Computed values

α-cristobalite SiO2(101) slab bearing 4.9 NH2 per square nanometer of surface, band of the Hf-N stretch of N bonded to two C and Hf (mixed with the rock of NH2 bonded to Hf and Si; the lower in wavenumber of 2 such; one mode per cell) at the reacting site after the step N-H* + Hf(NEtMe)4 → N-Hf(NEtMe)3* + HNEtMe, in-plane cell area of 1.6 nm² / r2SCAN+rVV10 (remark: one of several forms of this termination; the product may have lower forms) / avg. bond length (stretching bonds) 2.059 angstrom / Cartesian spring constant between the bonded atoms along the internuclear axis 15.6 eV/Å²